rhombohedral hafnium tungsten antimonide Hf3W3Sb2 (No. 155); r²SCAN+D3(BJ); density of states within about 0.4 eV of the Fermi energy 0.469 states/eV per atom
TiNb2TaC4 (P2/m); r²SCAN+D3(BJ)+SOC; density of states within about 0.4 eV of the Fermi energy 0.324 states/eV per atom
C54 TiSi2 (Fddd), neutral Ti vacancy, 36-atom cell; DFT-LDA; density of states within about 0.4 eV of the Fermi energy 0.412 states/eV per atom
orthorhombic tantalum silicide Ta2Si (No. 72), Ge_Si, under -1% of biaxial strain in the (100) plane, 1 in 8; DFT (PBE); density of states within about 0.4 eV of the Fermi energy 0.566 states/eV per atom
tetragonal intermetallic TiWAl4 (No. 119), Nb_Ti, 1 in 4; DFT (PBE); density of states within about 0.4 eV of the Fermi energy 0.567 states/eV per atom
trigonal W3NbSSe7 (No. 156); rev-vdW-DF2 (remark: doubtful); density of states within about 0.4 eV of the Fermi energy 0.221 states/eV per atom
trigonal tungsten ruthenium nitride WRuN2 (No. 156), C_i (q = 0), 32-atom cell; DFT (r2SCAN); density of states within about 0.4 eV of the Fermi energy 0.426 states/eV per atom
orthorhombic tungsten titanium iridium oxide WTiIr2O8 (No. 71), H_i (q = 0), 24-atom cell; DFT (PBEsol); density of states within about 0.4 eV of the Fermi energy 0.286 states/eV per atom
cuprostibite (Cu2Sb); DFT (PBE); density of states within about 0.4 eV of the Fermi energy 0.302 states/eV per atom
orthorhombic intermetallic RhCu2Ni (No. 25); DFT (r2SCAN); density of states within about 0.4 eV of the Fermi energy 1.026 states/eV per atom
tetragonal barium zirconium manganese oxide Ba2ZrMnO6 (No. 123); DFT (PBEsol) (remark: not the ground state); density of states within about 0.4 eV of the Fermi energy 0.122 states/eV per atom; spin polarization around the Fermi energy 81.31 %; largest atomic spin magnetic moment 2.772 μ_B
monoclinic hafnium titanium silicide HfTiSi4 (No. 12), Al_Si (next to 3 Hf, 4 Si and 1 Ti), 4.17% Al; DFT (PBEsol); density of states within about 0.4 eV of the Fermi energy 0.267 states/eV per atom